First-principles data

When trigonal Sc6O (space group P-31m, #162) is calculated with AM05, the N(E) within ~0.2 eV of EF is 1.478 states/eV per atom. When A15 Nb3Rh is calculated with optB88-vdW, the N(E) within ~0.2 eV of EF is 0.845 states/eV per atom.